Computed values

r2SCAN meta-GGA run on orthorhombic YRhGa in No. 62 finished: G = 29 GPa, Young's modulus of elasticity = 81 GPa
r2SCAN meta-GGA run on orthorhombic Ba3CrO6 in No. 36 finished: volume = 20.2 Å^3/atom
r²SCAN+DMFT at 600 K with a fixed double counting run on orthorhombic VCr2C2 in No. 36, double counting: fixed, bands: r2scan, kelvin: 600 finished: proportion of states on the magnetic ions at the poorer edge of the DMFT band gap, defined as 0 if the gap is absent or set by a broad band = 0.00 %
HSE06 hybrid DFT run on tetragonal ordered ZnSe0.5S0.5 in No. 115 finished: net magnetic moment μ = 0.00 Bohr magnetons per atom
r2SCAN meta-GGA run on hexagonal BaAgP in No. 194 finished: formation energy = -0.89 eV atom⁻¹
HSE06 hybrid DFT run on rhombohedral Ge4As2Te7 in No. 166 finished: theoretical E_gap = 0.33 eV
HSE06 hybrid DFT run on monoclinic Fe3Si2O8 in No. 14 finished: theoretical E_gap = 1.91 eV
r2SCAN meta-GGA run on tetragonal Fe5Al6 in No. 139 finished: net magnetic moment μ = 0.00 Bohr magnetons per atom
DFT (PBEsol) run on orthorhombic Pd4InSi in No. 62 finished: mass per unit volume = 10.25 g/cm3, energy above the convex hull of competing phases = 18 meV/atom, DOS at the Fermi level = 0.34 per eV per atom
r2SCAN meta-GGA run on tetragonal Zr2Rh5Ga in No. 123, (111) facet finished: surface energy per unit area = 2.29 J/m^2
r2SCAN meta-GGA run on tetragonal Nb4CoSi in No. 124, (310) facet, no spin finished: surface energy per unit area = 2.80 J/m^2
r2SCAN meta-GGA run on α-Zn2V2O7 finished: formation energy = -2.25 eV atom⁻¹
r²SCAN+rVV10 run on tetragonal TlInSe2 finished: G = 16 GPa, Young's modulus of elasticity = 42 GPa
r2SCAN meta-GGA run on orthorhombic Mn2Pd3 in No. 65, (110) facet finished: work function = 4.36 eV
AFQMC on the volume (with the RPA's size correction) run on tetragonal Ag2MgGeO4 in No. 82 finished: B0 (AFQMC) = 99.3 GPa, V0 (AFQMC) = 13.76 Å^3/atom, ΔV/V (AFQMC − DFT) = 0.2 %
r2SCAN meta-GGA run on trigonal PbZn2F6 in No. 162 finished: volume = 14.4 Å^3/atom